DFT results

PtRh3CuAl3 (space group P4mm, tetragonal) by PBE => volume 13.6 Å³/atom